First-principles data

[r2SCAN meta-GGA] Al4AuY5 (space group P4/mmm): shear modulus = 35.6 GPa, Young's modulus = 91.5 GPa, Poisson ratio = 0.28, density = 5.32 g/cm³, hydrostatic bulk modulus = 70.5 GPa, universal anisotropy index = 2.2
[r2SCAN meta-GGA] Er2CuB4O10 (space group P21/c): shear modulus = 121 GPa, Young's modulus = 304 GPa, Poisson ratio = 0.26, density = 6.59 g/cm³, hydrostatic bulk modulus = 207 GPa, universal anisotropy index = 0.09
[r2SCAN meta-GGA] AlAu4Ag2Ca (space group R-3m): shear modulus = 11.5 GPa, Young's modulus = 33.3 GPa, Poisson ratio = 0.44, density = 12.1 g/cm³, hydrostatic bulk modulus = 98.3 GPa, universal anisotropy index = 43
[r2SCAN+U] BaCr(BO3)2 (space group P-1): shear modulus = 41.5 GPa, Young's modulus = 110 GPa, Poisson ratio = 0.32, density = 4.32 g/cm³, hydrostatic bulk modulus = 85.2 GPa, universal anisotropy index = 5.0